Calculated properties

Within rev-vdW-DF2, the surface reaction TaCl5_ads + H_ads → TaCl4_ads + HCl_ads on Si-terminated TaSi2(10-12) is found to have a Ta-Cl distance in the transition state (breaking bond) of 2.81 Å, a Cl-H distance in the transition state (forming bond) of 1.53 Å, a magnitude of the transition state's imaginary frequency (rigid slab) of 691 cm-1, a net Bader charge on the adsorbate in the transition state of -0.82 e and a zero-point correction to the forward barrier of -0.10 eV.
Within rev-vdW-DF2, the reaction Al(CH3)2* + TaCl5* → Al(CH3)2Cl* + TaCl4* on Al-terminated Al3Ta(110) is found to have a Ta-Cl distance in the transition state (breaking bond) of 3.09 Å, a Al-Cl distance in the transition state (forming bond) of 2.97 Å, a magnitude of the transition state's imaginary frequency (rigid slab) of 55 cm-1, a net Bader charge on the adsorbate in the transition state of -2.05 e and a zero-point correction to the forward barrier of -0.01 eV.
Within rev-vdW-DF2, Ta(HCl)(NH)(ads) → Ta(NH)(ads) + HCl(ads) on ε-TaN(10-11) (N termination) (remark: a lower path, on which other bonds change too, may exist; a reactant or product has no intact minimum; further bonds break past the saddle) is found to have a Ta-Cl distance in the transition state (breaking bond) of 3.48 Å, a magnitude of the transition state's imaginary frequency (rigid slab) of 61 cm-1, a net Bader charge on the adsorbate in the transition state of 0.38 e and a zero-point correction to the forward barrier of 0.01 eV.